Calculated properties

PBEsol predicts that ordered Au5Sn0.5Ge0.5 in P-1, no. 2 has a mean density of states in a window of roughly ±0.4 eV centred on E_F of 0.325 states/eV per atom, a maximum zone-centre vibrational frequency of the computational cell of 136.7 cm^-1 and an energy relative to the composition-weighted average of Au5Ge and Au5Sn in their C2/m forms of -0.386 meV per atom. r2SCAN+SOC predicts that ZnPt2Si2 in C2/m, no. 12 has a mean density of states in a window of roughly ±0.4 eV centred on E_F of 0.245 states/eV per atom. HSE06 predicts that BAl6Sb3As4 in C2/m, no. 12 has a mean density of states in a window of roughly ±0.4 eV centred on E_F of 0.288 states/eV per atom. TM gives Nb2WCN2 in Pm a mean density of states in a window of roughly ±0.4 eV centred on E_F of 0.178 states/eV per atom. PBEsol predicts that Sc3Ir2Sn in P4/mmm, no. 123 has a mean density of states in a window of roughly ±0.4 eV centred on E_F of 0.448 states/eV per atom. HSE12+SOC predicts that Pd2AuZn in Cmmm, no. 65 has a mean density of states in a window of roughly ±0.4 eV centred on E_F of 0.184 states/eV per atom. HSE06 predicts that ordered ZrMoAl0.75Ga0.25 in Amm2, no. 38 (+2.4% biaxial strain in the (001) plane, other dimensions held) has a mean density of states in a window of roughly ±0.4 eV centred on E_F of 0.430 states/eV per atom and a mean biaxial stress (tension positive) of 7.994 GPa. BLYP gives VPd2Au in Fmmm, no. 69 a mean density of states in a window of roughly ±0.4 eV centred on E_F of 0.802 states/eV per atom and a maximum local spin moment of 1.505 μB. optB88-vdW predicts that TiV5Al2C4 in P3m1, no. 156 has a mean density of states in a window of roughly ±0.4 eV centred on E_F of 0.472 states/eV per atom. LDA predicts that FeRh2In in R-3m, no. 166 (+2% biaxial strain in the (0001) plane) (remark: not the ground state) has a mean density of states in a window of roughly ±0.4 eV centred on E_F of 1.219 states/eV per atom and a maximum local spin moment of 3.190 μB. PBEsol predicts that NbZnPt2 in P4/mmm, no. 123 has a mean density of states in a window of roughly ±0.4 eV centred on E_F of 0.890 states/eV per atom, a maximum zone-centre vibrational frequency of the computational cell of 234.1 cm^-1 and an energy relative to the composition-weighted average of NbPt and ZnPt in their P4/mmm forms of 260.6 meV per atom. HISS gives LaPt5 in Cmmm, no. 65 a mean density of states in a window of roughly ±0.4 eV centred on E_F of 0.494 states/eV per atom.